DFT results

## TaWMo, (100) film, about 13 Å thick, with Ti for the outermost Mo
DFT (PBEsol) results
electron work function: 3.95 eV